Computed values

[r²SCAN] CoMgK2F6 (P4/mmm): magnetic moment = 0.0 μB/atom
[GGA-PBE] nickel (Fm-3m): magnetic moment = 0.6 μB/atom [measured: saturation moment per atom 0.604 μB (fcc, 0 K)]
[GGA-PBE] spinel nickel indium sulfide: magnetic moment = 0.3 μB/atom
[r²SCAN] Li4Ni3WO8 (R-3m): magnetic moment = 0.4 μB/atom